First-principles data

formula; symmetry; system; method; surface energy [J/m2]
BaAg3ZnTa3O12; R-3; (02-21) surface; DFT-r2SCAN; 0.85
Mn-Co-Al compound MnCo₄Al₅; P4/m, No. 83; (100)-oriented surface; DFT-r2SCAN; 2.10
Cd₂Be₃Se₄S; P1, No. 1; (100)-oriented surface; r2SCAN+rVV10; 0.52
ordered Ta₀.₅Nb₀.₅B; Pmn2₁, No. 31; (110)-oriented surface; DFT-r2SCAN; 3.51
strontium neodymium osmium silicide (SrNd₃Os₄Si₁₂); Imm2, No. 44; (010)-oriented surface; DFT-r2SCAN; 1.48
V₃Ge₅As; C2, No. 5; (001)-oriented surface; DFT-r2SCAN; 1.16
aluminum tantalum nitride (AlTa₂N₃); P6₃/mmc, No. 194; (101̄0)-oriented surface; DFT-r2SCAN; 2.58
manganese iridium boride (MnIrB); Cmcm, No. 63; (101)-oriented surface; DFT-r2SCAN; 2.02
Ta-Co-Al compound TaCo₄Al₃; I4/mmm, No. 139; (114)-oriented surface; DFT-r2SCAN; 2.45
Ba2Pd3Ag14; R-3m; (12-32) surface; DFT-r2SCAN; 0.92
lithium bismuth sulfide (LiBiS₂); Fdd2, No. 43; (101)-oriented surface; DFT-r2SCAN; 0.29
Mg2ScSbO6; R-3; (2-1-16) surface; DFT-r2SCAN; 1.32
CrB-type HfAl; -; (111)-oriented surface; DFT-r2SCAN; 1.85
indium nitride (InN); Pnnm, No. 58; (100)-oriented surface; DFT-r2SCAN; 1.32
niobium sulfide (Nb₃S₄); P6₃/m, No. 176; (101̄0)-oriented surface; DFT-r2SCAN; 0.80
Nb-Be compound NbBe₃; R3̄m, No. 166; (011̄2)-oriented surface; r2SCAN+rVV10; 2.92
Sc-W-Ru compound Sc₃WRu₄; R3̄m, No. 166; (011̄2)-oriented surface; DFT-r2SCAN; 2.52
Pt-Ag compound Pt₈Ag; P3̄1m, No. 162; (0001)-oriented surface; DFT-r2SCAN; 1.56
palladium thorium selenide (PdThSe₂); P2₁/c, No. 14; (100)-oriented surface; DFT-r2SCAN; 0.64
silver cadmium indium selenide (AgCd₂InSe₄); I4̄2m, No. 121; (102)-oriented surface; DFT-r2SCAN; 0.38
KCu2Si2; I4/mmm; (001) surface; DFT-r2SCAN; 0.54
tungsten silicide (WSi₂); C2/c, No. 15; (041)-oriented surface; DFT-r2SCAN; 2.03
CoNb2O3; P4/mmm; (100) surface; DFT-PBEsol; 1.31
ordered BeSe₀.₅S₀.₅; I4̄2d, No. 122; (102)-oriented surface; r2SCAN+rVV10; 0.78